Crystal & System & Functional & Remark & ω$_{harm}$ (intensity-weighted mean) [cm-1] & Harmonic vibrational frequency upon H-to-D isotopic substitution [cm-1] \\
\hline
α-cristobalite SiO$_{2}$(101) surface with 4.9 single silanol groups per nm² & band of the antisymmetric deformation of CH3 bonded to C (4 modes per cell) at the reacting site after the step O-SiMe3* + AlMe2(OiPr) → O-AlMe(OiPr)* + SiMe4 (earlier: SiMe3(NMe2) binds at O-H and loses NMe2 as HNMe2), 1.6 nm² cell & r²SCAN+rVV10 & such values missed their lab check in r2SCAN+rVV10; the product may have lower forms & 1482 & 1064 \\